## AlCl3 over fluorinated rutile TiO2(110) bearing F at 5.2 nm⁻² in terminal and 5.2 nm⁻² in bridging sites, associative (non-dissociative) adsorption at 0.87 nm⁻²
r2SCAN+rVV10 results
remark: the gap nearly closes, so it's sensitive to the cell and method; the surface is metastable, as it has a lower form
length of the shortest adsorbate-to-surface Al-F bond: 1.82 angstrom
largest Δr(Al–Cl) upon adsorption: 0.050 angstrom

## SiMe2(NMe2)2 adsorbed on TiN(111), with a full layer of O in the places of the next N, and H on one O in three, associative (non-dissociative) adsorption at 1.08 nm⁻²
vdW-DF2 results
remark: not checked against measurements; an idealized termination; at best metastable, as a reacted form is lower in r2SCAN+rVV10
adsorption energy E_ads (negative = exothermic): -1.01 eV

## a-InGaZnO4 (low density, 4.75 g/cc), In atom (neighbours O at 2.08, 2.09, 2.12 and 2.50 Å; H at 1.92 Å; nearest metal Ga at 3.21 Å; 1.92 Å from the defect) at an O vacancy holding one H (charge +1; as H on metal; the missing O was bonded to 3 In; nearest metals In at 2.2 Å, In at 2.2 Å, In at 3.0 Å, Zn at 3.2 Å and In at 3.7 Å)
r2SCAN ΔSCF results
remark: not checked against measurements; a learned potential made the glass; without the cell's charged background, about 0.2 eV higher per unit of positive charge
In 3d binding energy relative to the average for indium in the defect-free film: 0.34 eV

## N on O's site in amorphous In-Zn oxide (In:Zn = 5:1)
HISS results
remark: a learned potential made the glass; not checked against measurements, and a related check on crystals missed; a single hole may be bound too weakly
SD of the (+1/0) CTL over sites: 0.45 eV
SD of the (0/-1) CTL over sites: 0.50 eV
width (standard deviation) of the distribution over sites of VBM-referenced (+1/0) transition levels: 0.49 eV
width (standard deviation) of the distribution over sites of VBM-referenced (0/-1) transition levels: 0.55 eV

## aqueous oxidation of the Si-Si bond of SiH2(OH)-SiH2BH3⁻ (a cluster model of boron-doped silicon) by H2O2, 3 extra explicit H2O, [etchant] = 1 M, multistep oxidation pathway
r2SCAN-D4/SMD//B3LYP-D4 results
remark: this method missed its lab check
largest free energy barrier at 25 °C measured from the reactants or any preceding minimum: 88.8 kJ mol⁻¹
log10 k (Eyring, per bond, k in s⁻¹, 25 °C, 1 M etchant): -2.8

## interstitial F in amorphous In-Ga-Zn-O with an In:Ga:Zn atomic ratio of 4:2:3, fluoride site at q = -1, bond lengths F–Zn 2.00 Å, F–In 2.24 and 2.25 Å, Fermi level at the CBM, relative to ½F2
HSE06 hybrid DFT results
remark: a learned potential made the glass; not checked against measurements; one site in one model
defect formation energy, q = -1: -2.80 eV

## amorphous Si3N4, surface groups: 4.3 NH2/nm² + 4.3 NH/nm², reaction N-H* + Ru(tmm)(CO)3 → N-Ru(CO)3(tmm·H)* (Ru(tmm)(CO)3 = tricarbonyl(trimethylenemethane)ruthenium) at a full inhibitor layer of acetic acid (bound by AcOH + NH2* → C2H3O2* + NH3; 4.3 per nm²), simulation cell cross-section 1.16 nm²
optB88-vdW//r2SCAN+rVV10 results
remark: not checked against measurements; its edge-sharing tetrahedra may be unusually reactive; one patch of a glass that a learned potential made; other bonds change too; the slab has a lower form
E_TS relative to the separated reactants: 1.88 eV
activation energy E_a referenced to the adsorbed state: 2.70 eV
E_TS(inhibited) − E_TS(uninhibited), each at its best site: 1.75 eV
reaction energy to the adsorbed products, relative to the separated reactants: 0.75 eV

## Σ65 (11 3 0)[001] symmetric tilt grain boundary in bcc Mo
r2SCAN meta-GGA results
shortest Mo-Mo contact: 2.49 angstrom

## SrSnO3 perovskite, (111) film at 0% biaxial strain, space group Pnma, pseudocubic axes a ≤ b ≤ c
DFT-LDA results
remark: the same calculation in PBEsol on the r2SCAN+rVV10 structure missed its lab check
clamped-ion permittivity ε_∞,a: 4.36
high-frequency relative permittivity ε_∞ in the b direction: 4.38
optical dielectric constant along the c axis: 4.38

## a-InGaZnO (In:Ga:Zn = 2:1:1), O atom (bonded to 1 In, 1 Ga and 2 Zn; 3.24 Å from the defect) at an O vacancy (charge +2; the missing O was bonded to 1 In and 2 Ga; nearest metals In at 2.0 Å, Ga at 2.6 Å, Ga at 2.7 Å, Zn at 3.1 Å and Zn at 3.3 Å)
r2SCAN meta-GGA results
remark: not checked against measurements; a learned potential made the glass; without the cell's charged background, about 0.2 eV higher per unit of positive charge; with the core hole its sign may differ
O 1s binding energy shift without final-state effects, relative to the O average in the defect-free film: 0.20 eV
initial-state O 1s core-level binding energy shift relative to the same atom in the defect-free structure: 0.13 eV

## isolated neutral O–Mn atom pair, lowest-energy state found, zero impact parameter, as a function of c.m. collision energy
scalar-relativistic MP2 results
remark: not checked against measurements
classical turning point at 1 eV: 1.259 angstrom
classical turning point at 3 eV: 1.211 angstrom
classical turning point at 10 eV: 1.092 angstrom
classical turning point at 30 eV: 0.924 angstrom
classical turning point at 100 eV: 0.720 angstrom
classical turning point at 300 eV: 0.550 angstrom

## a-InGaZnO (In:Ga:Zn = 1:1:2), O atom (bonded to 3 Zn; to 4 Zn without the defect; 3.51 Å from the defect) at an O vacancy holding two H (charge 0; as two H on metals; the missing O was bonded to 3 In and 1 Zn; nearest metals In at 2.1 Å, Zn at 2.3 Å, In at 2.5 Å, In at 2.6 Å and Zn at 3.4 Å)
r2SCAN meta-GGA results
remark: not checked against measurements; a learned potential made the glass; includes a lasting rearrangement of the glass; with the core hole its sign may differ
O 1s binding energy shift without final-state effects, relative to the O average in the defect-free film: -0.23 eV
initial-state O 1s core-level binding energy shift relative to the same atom in the defect-free structure: -0.19 eV

## clean C54-TiSi2(001) surface, reaction Ru(tmm)(CO)3 → Ru(CO)3* + tmm* (Ru(tmm)(CO)3 = tricarbonyl(trimethylenemethane)ruthenium) at a full inhibitor layer of aniline (bound by aniline → C6H6N* + H*; 4.5 per nm²), simulation cell cross-section 1.57 nm²
optB88-vdW//r2SCAN+rVV10 results
remark: not checked against measurements; from a constrained structure, not a true saddle; the inhibitors move aside, over an unknown barrier; the slab has a lower form
E_TS relative to the separated reactants: 3.42 eV
activation energy E_a referenced to the adsorbed state: 3.94 eV
E_TS(inhibited) − E_TS(uninhibited), each at its best site: 5.85 eV

## amorphous SiO2 with 4.1×10¹⁴ OH/cm², reaction [C11H19O2]* + RuO4 → [C11H19O2]O2RuO2* at a full inhibitor layer of 2,2,6,6-tetramethyl-3,5-heptanedione (enol) (bound by Hthd + OH* → C11H19O2* + H2O; 1.4 per nm²), less one molecule per cell,, in-plane cell area 1.45 nm², pressure of the gas 10 Pa
transition-state theory on rev-vdW-DF2//r2SCAN+rVV10 results
remark: not checked against measurements; an unconfirmed saddle; one patch of a glass that a learned potential made; the slab has a lower form; with estimated vibrations
Arrhenius activation energy of the reaction from the adsorbed state at 250 °C: 0.28 eV
decadic logarithm of the rate coefficient in s⁻¹ for reaction out of the adsorbed state at 250 °C: 9.0
log10(r_fwd / s⁻¹) per site at 250 °C, reverse reaction neglected: 0.5

## ordered Hf0.5Zr0.5O2 in Pc, No. 7, interstitial Ag diffusion, an ordered alloy, path: the lowest for long-range travel along one line, charge +2
r2SCAN meta-GGA results
remark: a rival form or path lies close; the supercell may bias an open shell's anisotropy; not checked against measurements
energy barrier to migration with the cell volume changed hydrostatically by -1.5%: 1.743 eV
energy barrier to migration with the cell volume changed hydrostatically by +1.5%: 1.589 eV
migration barrier E_m (ε_biaxial = -2%, (001) plane): 1.858 eV
migration barrier E_m (ε_biaxial = +2%, (001) plane): 1.550 eV
E_m under [100] uniaxial stress at -1% strain: 1.736 eV
E_m under [100] uniaxial stress at +1% strain: 1.599 eV

## reactant complex of the gas-phase reaction HfCpCl3 + SiH(NH2)3 → HfHCl3 + Si(NH2)3(cyclo[CHCHCHCHCH]), singlet; second reactant: a molecular model of a hydride on nitride; surface modeled: silicon nitride
PW6B95-D3(BJ)//ωB97X-D3(BJ) results
remark: not checked against measurements
298 K enthalpy referenced to the isolated reactants: -75.7 kJ mol⁻¹